Simulation summary

Crystal; Space group; System; Theory; Remark; Defect formation energy [eV]; lab value
ordered Sn0.2Si0.8C; Cm, No. 8; neutral carbon vacancy (V_C) (site 3 of 5), 30-atom cell, from the pure elements; PBE; doubtful: it includes the strain energy of another functional's geometry; 4.54; -
AsNb4P5Ta2; Cm, No. 8; neutral phosphorus vacancy (V_P) (site 2 of 5), 36-atom cell, from the pure elements; PBEsol; doubtful; 4.38; -
BiSb3Te6; Cm, No. 8; neutral native antimony interstitial (Sb_i), 30-atom cell, from the pure elements; MACE-MPA-0 (machine-learned potential); doubtful: it includes the strain energy of another functional's geometry; 1.65; -
CN2Ti3; Immm, No. 71; neutral carbon vacancy (V_C), 30-atom cell, from the pure elements; PBEsol; -; 0.84; -
W3MoS8; Pmm2; neutral W vacancy (site 3 of 3), 24-atom cell, from the pure elements; PBE; doubtful: it includes the strain energy of another functional's geometry; 6.21; -
MoSi2-type Ti2Zn; -; neutral titanium vacancy (V_Ti), 27-atom cell, Zn-rich; PET-OMat-S (machine-learned potential); -; 2.14; -
Cl3PY2; P4/mmm, No. 123; neutral native phosphorus interstitial (P_i), 24-atom cell, from the pure elements; SevenNet-0 (machine-learned potential); -; 1.34; -
C; Fd-3m; neutral Li interstitial, 32-atom cell, from the pure elements; PBE; -; 8.31; -
CIn2N; R-3m, No. 166; neutral nitrogen vacancy (V_N), 28-atom cell, from the pure elements; r²SCAN; -; -0.24; -
In2Al3As5; C2; neutral In-on-As antisite (site 3 of 3), 40-atom cell, from the pure elements; PBE; -; 3.16; -
β-Y2Si2O7; C2/m; neutral Y interstitial, 33-atom cell, from the pure elements; SCAN; doubtful: it includes the strain energy of another functional's geometry; 4.22; -
CuAu-ordered In0.5Ga0.5Sb; -; neutral indium vacancy (V_In), 32-atom cell, from the pure elements; LDA; doubtful: it includes the strain energy of another functional's geometry; 1.84; -
HfN3TiZr; Imm2, No. 44; neutral titanium on the hafnium site (Ti_Hf), 30-atom cell, from the pure elements; r²SCAN+SOC; doubtful: it includes the strain energy of another functional's geometry; 0.03; -
monoclinic lanthanum orthotantalate; P2_1/c, No. 14; neutral copper interstitial defect (Cu_i), 24-atom cell, from the pure elements; vdW-DF-cx; doubtful: it includes the strain energy of another functional's geometry; 3.24; -
willemite-II trisilicon tetranitride; -; neutral silicon vacancy (V_Si), 28-atom cell, Si-rich; SevenNet-0 (machine-learned potential); -; 10.13; -
Cd2ZrO4; Fd-3m; neutral Zr vacancy, 28-atom cell, from the pure elements; SCAN; doubtful: it includes the strain energy of another functional's geometry; 15.39; -
HgZnGa4S8; P1; neutral S vacancy (site 2 of 4), 28-atom cell, from the pure elements; PBE; -; 2.51; -
ordered GaAs0.75P0.25; P-43m, No. 215; neutral arsenic on the phosphorus site (As_P), 32-atom cell, from the pure elements; PBEsol+D3; doubtful: it includes the strain energy of another functional's geometry; 0.03; -
CdI2-type magnesium dibromide; -; neutral lithium interstitial defect (Li_i), under -0.5% of biaxial strain in the (0001) plane, 27-atom cell, Br-rich; PBE+D3(BJ); -; 1.31; -
YSc4N5; R-3m; neutral H interstitial, 30-atom cell, from the pure elements; SCAN; doubtful: it includes the strain energy of another functional's geometry; 1.05; -
Al2TaNbO8; Cm; neutral O vacancy (site 8 of 8), 36-atom cell, from the pure elements; PBE; doubtful: it includes the strain energy of another functional's geometry; 6.16; -
ordered In0.5Ga0.5Te; Pm, No. 6; neutral indium vacancy (V_In) (site 3 of 3), 24-atom cell, from the pure elements; PET-OMat-S (machine-learned potential); -; 0.59; -
Ga2Ge2ScZr; Amm2, No. 38; neutral scandium vacancy (V_Sc), 36-atom cell, from the pure elements; PET-OMat-S (machine-learned potential); -; 2.68; -
ZrSeTe; P3m1; neutral Se vacancy, 27-atom cell, from the pure elements; LDA; doubtful: it includes the strain energy of another functional's geometry; 3.52; -
Ge3Si3N8; R3; neutral N interstitial, 28-atom cell, from the pure elements; LDA; doubtful: it includes the strain energy of another functional's geometry; 2.67; -
monoclinic GaInO3; -; neutral lithium interstitial defect (Li_i), 30-atom cell, from the pure elements; SevenNet-l3i5 (machine-learned potential); -; -0.93; -
wurtzite CdS; P63mc; neutral Cd vacancy, 36-atom cell, S-rich; PBE; -; 2.77; -
Ge4NiRu; R-3m, No. 166; neutral ruthenium on the nickel site (Ru_Ni), 24-atom cell, from the pure elements; r²SCAN; doubtful: it includes the strain energy of another functional's geometry; 0.27; -
magnesium monoxide (MgO); -; neutral lithium interstitial defect (Li_i), 54-atom cell, O-rich; r²SCAN; doubtful: it includes the strain energy of another functional's geometry; 6.00; -
ordered Mg0.5Zn0.5O; Pmc2_1, No. 26; neutral magnesium vacancy (V_Mg), 32-atom cell, from the pure elements; r²SCAN; -; 8.93; -
CuPt-ordered GaP0.5As0.5; -; neutral arsenic on the gallium site (As_Ga) (next to 3 As and 1 P), 28-atom cell, from the pure elements; PW91; doubtful: it includes the strain energy of another functional's geometry; 2.31; -
body-centered cubic elemental lithium; -; neutral lithium vacancy (V_Li), 54-atom cell, from the pure elements; LDA; doubtful: it includes the strain energy of another functional's geometry; 0.61; Li (Im-3m): vacancy formation energy 0.48 eV (high end of differing experimental values)